According to RPBE, 3C-SiC has an energy relative to the R3m phase of 0.45 meV per atom.